Computed values

When the first transition state in the aqueous cleavage of the Si-F bond of Si(OH)3-F by water (4 further explicit waters, in pure water, associative path; at this point: Si-O forms) is calculated with ωB97M-V/SMD//B3LYP-D4, the WBI(Si–F_leaving) is 0.56, the IAO-derived charge of the silicon center is 1.95 e, the IAO atomic charge on the departing F atom is -0.62 e and the Si-O Wiberg bond order (forming bond) is 0.21.